Calculations on Sr2IrNiO6 in I4/m (at 8 GPa) with DFT (PBE) yield a N(EF) of 0.159 states/eV per atom and a maximum local spin moment of 1.659 μ_B.

With PET-MAD-S 1.6+D3(BJ) (machine-learned potential), we obtain for TiSnS4 in P-3m1, #164 (at 2 GPa) an atomic volume of 20.1 A^3/atom.

With DFT (PBE), we obtain for Pb2BiNbO6 in P4/mmm a mean density of states in a window of roughly ±0.2 eV centred on EF of 0.165 states/eV per atom.

With PET-OMat-S (machine-learned potential), we obtain for KLaPt2Sb2 in Pmm2, #25 (-0.5% biaxial strain in the (001) plane) an atomic volume of 26.9 A^3/atom.

With DFT (PBE), we obtain for an ultrathin sheet of GaTe (-1.2% biaxial strain in its plane) a VBM depth below vacuum of 5.30 eV.

Calculations on GaAlAs2 in Cm, #8 (-1.6% uniaxial strain along [100]) with TPSS (remark: doubtful) yield a conduction-band effective mass of 0.09 m_0.

With GFN1-xTB (tight binding), we obtain for InGa4AlN6 in P3m1, #156 a Voigt–Reuss–Hill shear modulus of 46.36 GPa, a Hill-averaged Young's modulus of 119.5 GPa, a stiffness matrix element C11 of 159.5 GPa, a stiffness matrix element C12 of 63.48 GPa, a stiffness matrix element C13 of 53.96 GPa and a stiffness matrix element C33 of 190.6 GPa.

Calculations on Li2BiAsF12 in P-1, #2 (-0.8% biaxial strain in the (001) plane) with SevenNet-l3i5 (machine-learned potential) yield an elastic strain energy of 0.220 meV atom⁻¹ and an average in-plane normal stress (+ tensile, − compressive) of -0.322 GPa.